DFT results

Ni₂Hf₃Si₄ (C2/m, no. 12) by PBEsol => Debye temperature from elastic wave velocities 421.7 K